Computed values

crystal; symmetry; system; method; remark; substitutional energy [eV]
Cu₃PS₄; #121; As_P defect, 1 in every 4 substituted; DFT-PBEsol; -; 0.72
SeS; #19; Sb_Se defect (site 2 of 2), 1 in every 16 substituted; DFT (LDA); doubtful: it includes the strain energy of another functional's geometry; 0.32
Y2MnS4; Cmc21; O substituting for S (site 4 of 4), 1 in 16; DFT-PBEsol; not the ground state; -2.04
GaAl₅PAs₅; #25; Sb_P defect, 1 in every 4 substituted; hybrid DFT (HSE06); -; 0.89
CsYIn2Cl6; R3; Zn substituting for In (site 2 of 2), 1 in 6; DFT-PBEsol; -; 1.40
Sr₅Al₅Sn; #187; Hg_Al defect (3-fold site), 1 in every 20 substituted; DFT-PBEsol; doubtful; -0.51
Cu₂GeS₃; #36; Si_Ge defect, 1 in every 6 substituted; SevenNet-l3i5 (machine-learned potential); -; -0.72
Hf₂ZrTaSi₂; #42; W_Hf defect, 1 in every 12 substituted; DFT-PBEsol; -; 1.13
Sc5Se4S; I4/m; Cl substituting for Se, 1 in 12; DFT (LDA); doubtful: it includes the strain energy of another functional's geometry; 0.59
Mn2CoAl; F-43m; Si substituting for Co, 1 in 8; DFT-PBEsol; doubtful; 0.69
Cu₂ZnO₄; #160; Ga_Zn defect (6-fold site), 1 in every 4 substituted; hybrid DFT (HSE06); doubtful: the cell isn't fully relaxed; -2.15
Hf₃AlN; #63; W_Hf defect (15-fold site), 1 in every 18 substituted; DFT (r2SCAN); -; 1.66
Hf₆Fe₅Rh; #12; Zr_Hf defect (next to 6 Fe, 6 Hf and 2 Rh), 1 in every 12 substituted; DFT (r2SCAN); doubtful: it includes the strain energy of another functional's geometry; 0.28
BaAl2O4; P6322; As substituting for O (5-fold site), 1 in 24; SevenNet-0 (machine-learned potential); -; 6.23
TaMo₃C₂N₂; #187; B_C defect, 1 in every 8 substituted; r2SCAN+SOC; doubtful: it includes the strain energy of another functional's geometry; 0.34
Cu₂GeTe₃; #8; Sn_Ge defect, 1 in every 5 substituted; hybrid DFT (HSE06); doubtful: it includes the strain energy of another functional's geometry; -0.32